Simulation summary

We ran r²SCAN on Cu4Hf3Si4 in No. 71 and found that its interband ε_2 at 3 eV is 19 and its interband ε_2 at 5 eV is 11.
When NbTa2Te6 in No. 12 is calculated with r2SCAN+rVV10, the interband ε_2 at 0.5 eV is 34, the interband ε_2 at 0.75 eV is 19, the interband ε_2 at 1 eV is 11, the interband ε_2 at 1.25 eV is 7.9, the interband ε_2 at 1.5 eV is 8.0 and the interband ε_2 at 2 eV is 12.
We ran r²SCAN on GaAu2Mg3Y3 in No. 189 and found that its interband ε_2 at 0.5 eV is 63, its interband ε_2 at 0.75 eV is 38, its interband ε_2 at 1 eV is 28, its interband ε_2 at 1.25 eV is 29, its interband ε_2 at 1.5 eV is 28 and its interband ε_2 at 2 eV is 19.
When ZnAu2La2 in No. 127 is calculated with r²SCAN, the interband ε_2 at 3 eV is 8.4 and the interband ε_2 at 5 eV is 5.0.